Computed values

Calculations on aqueous Zr–O hydrolysis (cluster: Zr(OH)3-OZr(OH)3, model for: ZrO2, reagent: H2O, assisting species: NH3) (hydrolysis reaction, 3 additional explicit waters, etchant concentration 1 mol/L) with ωB97M-V/C-PCM//B3LYP-D4 (remark: this method missed its lab check; in ωB97M-V/SMD it lies below a neighboring minimum, so is no barrier from that side; includes the metal's uptake of water; the metal may hold too few waters; forms with a further bridge, which can be much lower, were left out) yield a free energy barrier to Zr–O bond breaking measured from the isolated reactants at 25 °C of -90.8 kJ/mol. Calculations on the cleavage of the Nb–O bond by aqueous OH⁻ in the NbO(OH)2-ONbO(OH)2 cluster model of Nb2O5 (hydrolysis reaction, 3 additional explicit waters, etchant concentration 1 mol/L) with ωB97M-V/C-PCM//B3LYP-D4 (remark: this method missed its lab check; in ωB97M-V/SMD it lies below a neighboring minimum, so is no barrier from that side; includes the metal's uptake of water; the metal may hold too few waters; forms with a further bridge, which can be much lower, were left out) yield a free energy barrier to Nb–O bond breaking measured from the isolated reactants at 25 °C of -101.8 kJ/mol. With LC-ωPBE-D3(BJ)/SMD//B3LYP-D4, we obtain for the aqueous cleavage of the Si-Cl bond of Si(SiH3)3-Cl (a cluster model of silicon after a halogen's etch) by OH⁻ (no further explicit waters, etchant at 1 mol/L, direct path with no adduct) (remark: this method missed its lab check; no saddle was found, so a constrained structure stands in for it; with so few waters the separated reactants lie too high, so the etchant seems too reactive) a free-energy barrier from the separated reactants for Si–O bond formation and Si–Cl bond cleavage at 25 °C of 26.1 kJ/mol. Calculations on aqueous-phase oxidative attack of H2O2 on the Ge–Ge bond of a GeH2(GeH3)-GeH3 cluster representing germanium (one-step oxidation at an etchant concentration of 1 mol/L, without further explicit waters) with ωB97M-V/SMD//B3LYP-D4 (remark: this method missed its lab check; a closed shell was kept, though an open one is lower; probably too high, as this functional overestimates saddles with a long O-O bond) yield a GTS − G_reactants (separated reactants) for making 2 Ge-O bonds, breaking Ge-Ge and O-O and transferring H, at 25 °C of 188.6 kJ/mol. Calculations on the cleavage of the Sc–O bond by aqueous OH⁻ in the Sc(OH)F(H2O)-OSc(OH)2(H2O) cluster model of Sc2O3 (hydrolysis reaction, 3 additional explicit waters, etchant concentration 1 mol/L) with r2SCAN-D4/SMD//B3LYP-D4 (remark: this method missed its lab check; includes the metal's uptake of water; the metal may hold too few waters; forms with a further bridge, which can be much lower, were left out) yield a free energy barrier to Sc–O bond breaking measured from the isolated reactants at 25 °C of -61.5 kJ/mol and a G_rel of the product complex (25 °C, reference: infinitely separated reactants) of -73.0 kJ/mol. With PBE0-D3(BJ)/SMD//B3LYP-D4, we obtain for Si-Si bond oxidation by H2SO5 in water (silicon cluster model Si(SiH3)(OH)2-SiH3) (concerted oxidation pathway, 3 extra explicit waters, 1 mol L⁻¹ pre-associated etchant) (remark: this method missed its lab check) a ΔG‡ relative to separated reactants for 2 Si-O bonds forming, Si-Si bond breaking, O-O bond breaking and 2 H transfers, 25 °C of 86.4 kJ/mol. Calculations on the aqueous oxidation of the Ge-Ge bond of GeH(GeH3)(SiH3)-GeH3 (a cluster model of SiGe) by H2O2 (3 further explicit waters, etchant at 1 mol/L, one-step oxidation) with ωB97M-V/SMD//B3LYP-D4 (remark: this method missed its lab check) yield a Gibbs free energy of activation from the separated reactants, 2 × Ge–O formed, Ge–Ge and O–O broken, T = 25 °C of 172.8 kJ/mol. With ωB97M-V/C-PCM//B3LYP-D4, we obtain for the aqueous cleavage of the Si-H bond of Si(OSiH3)(SiH3)2-H (a cluster model of silicon's native oxide) by acid hydrolysis with H3O⁺ (3 extra explicit H2O, [etchant] = 1 M, direct route, no adduct) (remark: this method missed its lab check; a structure keeps a stray imaginary mode; probably too high, as the hydronium must stay beside the bond) a ΔG‡ vs. separated reactants (Si–O formation, Si–H cleavage, 3 H transfers, 25 °C) of 133.4 kJ/mol.